DFT results

crystal	space group	case	method	remark	result
aqueous ligand substitution [VF5(H2O)] + F⁻ → [VF6]⁻ + H2O	-	-	ωB97M-V/SMD//B3LYP-D4 with no outer waters	this method missed its lab check; the method's mean absolute error on like measurements is 8.1 log units	log K for binding at 25 °C 23.6; ΔrG° at 25 °C -134.9 kJ mol⁻¹
gas-phase dissociation PhNMe2⁺ → C7H8N⁺ (SMILES C[N]c1ccccc1) + CH3	-	parent molecule: N,N-dimethylaniline	ωB97M-V//ωB97X-D3(BJ)	not checked against measurements	energy of dissociation at 0 K 3.47 eV
Ru(0001) (clean surface)	-	reaction Ru(dmbd)(CO)3 → Ru(dmbd)(CO)2* + CO* (Ru(dmbd)(CO)3 = tricarbonyl(2,3-dimethylbutadiene)ruthenium) at a full inhibitor layer of (dimethylamino)trimethylsilane (bound by SiMe3(NMe2) → SiC5H14N* + ½ H2; 1.9 per nm²), 10 Pa gas pressure, 1.57 nm² cell	transition-state theory on optB88-vdW//r2SCAN+rVV10	not checked against measurements; from a constrained structure, not a true saddle; the inhibitors move aside, over an unknown barrier; the rate leaves out the wait in a deeper state, so may be far too fast; the top may be a constrained point on the way into the layer; with estimated vibrations	log10 k_fwd (k_fwd in s⁻¹, adsorbed reactant) at 250 °C 1.3
diamond (C)	-	point defect F_C, charge +2, spin 1/2, about C3v symmetry, nucleus: F with 1 C at 1.46 Å, part of the defect, 1.95 Å from the atom with the most spin	HSE06	in a test radical the isotropic part was over 25% off the all-electron value	Fermi contact hyperfine constant for ¹⁹F 3146 MHz; ¹⁹F dipolar hyperfine coupling T (A∥ = A_iso + 2T) 13.8 MHz
otherwise H-passivated Si(110) surface	-	reaction SiH4(g) → SiH3* + H* (dissociative adsorption) at two bonded surface atoms (bare Ge and bare Ge), in-plane supercell area 1.25 nm²	RPBE//r2SCAN+rVV10	r2SCAN+rVV10 missed its lab check on barriers	Ea (relative to the adsorbed state) 0.77 eV; ETS relative to separated reactants 0.96 eV; backward reaction barrier 1.89 eV; Ea,overall (largest energy increase from any state to a later one) 0.96 eV
K	Fm-3m	-	r²SCAN	-	a-axis lattice constant 6.748 Å
process BS(g) + e⁻ → B⁺(g) + S(g) + 2e⁻	-	-	CCSD(T)//ωB97X-D3(BJ)	not checked against measurements	reaction threshold energy from thermochemistry at 0 K 13.87 eV
Cu2O(100) with 5.6 bridging OH per nm² (a model of copper's native oxide), carrying the product of O-H* + RuO4 → O-RuO3(OH)*	-	reaction RuO3(OH)* + H2 → (RuO3(OH)·H2)* (with its H-H bond parted), 10 Pa gas pressure, 1.43 nm² cell	transition-state theory on rev-vdW-DF2//r2SCAN+rVV10	not checked against measurements; the precursor's own reaction is doubtful	lg(r_net / s⁻¹) per site, competing pathways excluded, T = 150 °C -1.7; lg(r_net / s⁻¹) per site, competing pathways excluded, T = 250 °C -0.8; lg(r_net / s⁻¹) per site, competing pathways excluded, T = 350 °C -0.2; lg(r_net / s⁻¹) per site, competing pathways excluded, T = 450 °C 0.2
cyclo[CH(O)CH2CH2CHCHCH](ads) + O(ads) → cyclo[CCHCH(O)CH2CH2CH](ads) + OH(ads) on W(110)	-	-	rev-vdW-DF2	-	breaking C-H bond distance at the TS 1.62 Å; H–O distance in the transition state, forming bond 1.25 Å; abs(ν_imag) at the TS, rigid slab 1494 cm^-1; transition-state net Bader charge of the adsorbate -2.46 e; zero-point energy correction to the forward activation energy -0.13 eV
β-Ga2O3	-	point defect Si_Ga, 4i Wyckoff site, 4 O neighbours, mean distance 1.85 Å	r²SCAN	-	Bader charge on Si for defect charge state q = +1 3.31 e
bond cleavage in adsorbed SiH2N(C(CH3)(NCH(CH3)2))(CH(CH3)2) yielding the adsorbates iPr-amd and SiH2 on silicon-terminated CoSi2(111)	-	iPr-amd: N,N'-diisopropylacetamidinate	harmonic transition-state theory on r2SCAN+rVV10//rev-vdW-DF2	the same calculation in rev-vdW-DF2 missed its lab check on barriers	lg(k_fwd/s⁻¹) at 200 °C 6.2; lg(k_fwd/s⁻¹) at 300 °C 7.3; lg(k_fwd/s⁻¹) at 400 °C 8.2; log10(k_rev/s⁻¹) at 300 °C, per site at unit coverages 5.5
surface reaction SiH3CH3_ads → CH3_ads + SiH3_ads on Mo3Si(110), Si termination	-	-	optB88-vdW//rev-vdW-DF2	not checked against measurements	ΔEr (each adsorbed species calculated separately) 0.22 eV